We ran r²SCAN on YPd2O4 [I41/a] (r2SCAN structure) and found that its ⟨v_F⟩ is 4.18 ×10⁵ m/s.
When D022 tantalum trialuminide (geometry optimized at the r²SCAN level) is calculated with LAK, the ⟨v_F⟩ is 4.59 ×10⁵ m/s.
When Y3GaC (yttrium gallium carbide) [Pm-3m] (geometry optimized at the r²SCAN level) is calculated with PBEsol (remark: its Fermi surface is small, so slight doping could change this greatly), the ⟨v_F⟩ is 1.76 ×10⁵ m/s.
We ran LAK on the Ta-Ni compound TaNi3 [Pmmn] (r2SCAN-optimized geometry with lattice parameters a < c < b) and found that its ⟨v_F⟩ is 3.43 ×10⁵ m/s.
When CaPtGe (calcium platinum germanide) [Pnma] (r2SCAN-optimized geometry with lattice parameters b < a < c) is calculated with HSE06, the ⟨v_F⟩ is 7.00 ×10⁵ m/s.
We ran r²SCAN on LuZn3 [Pnma] (r2SCAN structure, axes b < a < c) and found that its ⟨v_F⟩ is 5.79 ×10⁵ m/s.
We ran r2SCAN + spin-orbit coupling on the Sr-Au-In compound SrAuIn [Pnma] (r2SCAN-optimized geometry with lattice parameters b < a < c) and found that its ⟨v_F⟩ is 5.31 ×10⁵ m/s.
When the Ti-Ni-In compound Ti2Ni2In [P42/mnm] (geometry optimized at the r²SCAN level) is calculated with LAK, the ⟨v_F⟩ is 3.15 ×10⁵ m/s.
When I [Immm] (r2SCAN structure, axes a < b < c) is calculated with r2SCAN + spin-orbit coupling (remark: without dispersion, so weakly bound layers or chains may lie too far apart; the lattice has imaginary phonons at 295 K in one or more functionals), the ⟨v_F⟩ is 12.2 ×10⁵ m/s.
When BaSb2 (barium antimonide) [P21/m] (r2SCAN-optimized geometry with lattice parameters b < a < c) is calculated with r2SCAN + spin-orbit coupling (remark: without dispersion, so weakly bound layers or chains may lie too far apart; its Fermi surface is small, so slight doping could change this greatly), the ⟨v_F⟩ is 3.11 ×10⁵ m/s.
When PtSbS [P213] (r2SCAN structure) is calculated with LAK, the ⟨v_F⟩ is 4.05 ×10⁵ m/s.
We ran HSE06 on Y3AlC3 (yttrium aluminum carbide) [Pmma] (r2SCAN-optimized geometry with lattice parameters b < a < c) (remark: without dispersion, so weakly bound layers or chains may lie too far apart) and found that its ⟨v_F⟩ is 6.18 ×10⁵ m/s.